First-principles data

| Crystal | System | Functional | Remark | ⁶⁹Ga isotropic hyperfine coupling [MHz] | Ga-69 dipolar hyperfine constant A_dip (A∥ = A_iso + 2A_dip) [MHz] |
|---|---|---|---|---|---|
| wurtzite GaN | Mn_Ga–V_N pair, charge +2, spin 3/2, about Cs symmetry, nucleus: Ga with 3 N at 1.89 Å, 3.45 Å from the atom with the most spin | r2SCAN on HSE06 geometries | may be spin-contaminated; the isotropic part lacks core polarization; in a test radical the isotropic part was over 25% off the all-electron value | -4.52 | -7.13 |